Simulation summary

With ωB97M-V/C-PCM//B3LYP-D4, we obtain for the reaction of the silicon oxynitride model cluster Si(OSiH3)3-NHSiH3 with aqueous H2PO4⁻ to break the Si–N bond (3 further explicit waters, etchant at 1 mol/L, associative path) (remark: this method missed its lab check; ωB97M-V's Si-N barriers are far below those from measured etch rates) a Gibbs energy barrier at 25 °C (largest rise from the reactants or any minimum reached first) of 68.0 kJ/mol and a log10 of the Eyring rate per bond in s⁻¹ (25 °C, 1 mol/L of etchant) of 0.9.
With ωB97M-V/SMD//B3LYP-D4 with no outer waters, we obtain for aqueous [Co(C2H6NO)(H2O)4]²⁺ (octahedral, singlet, ligand bound by 1 alcohol O and 1 amine N; ligand, in any protonation state: ethanolamine) an intrinsic atomic orbital charge on Co of 1.42 e, an intrinsic atomic orbital charge on the ethanolamine ligand of -0.17 e, a mean intrinsic atomic orbital charge per water ligand of 0.19 e and an intrinsic atomic orbital charge on the most positive H of 0.449 e.
Calculations on a surface Si atom (bonded to 4 Ni and Si, and to O of the adsorbate; 0.1 Å above the adsorbate-free surface's top heavy atom; one of 2 alike) beside intact adsorbed Ti(OiPr)4 on bare NiSi(010), in the setting Pnma, whose b is the shortest axis (coverage 0.44 per nm²) with r2SCAN+rVV10 (remark: the thin slab distorts; the surface is metastable, as it has a lower form; partly dissociated, with a bond stretched by over 18%) yield a shortest bond length Si-Ni of 2.27 Å, a longest bond length Si-Ni of 2.41 Å, a bond length Si-Si of 2.46 Å and a bond length Si-O (to the adsorbate) of 1.76 Å.
With HSE06, we obtain for Be on Zn's site in ZnTe in F-43m a distance from the Be atom to its nearest neighbour, Te (charge 0) of 2.47 Å and a displacement of the Be atom from the lattice site (charge 0) of 0.03 Å.